Simulation summary

r²SCAN with a full core hole run on amorphous InGaZnO4, mean spectrum of 8 random O atoms, defect-free, quenched sample 3, 1 eV broadening, energy scale calibrated to ZnO's measured peak (remark: not checked against measurements; a learned potential made the glass) finished: O K-edge absorption cross section at the 1st of 2 peaks = 0.99 Mb, absolute height of the 2nd of 2 peaks in the oxygen K-edge absorption spectrum = 0.79 Mb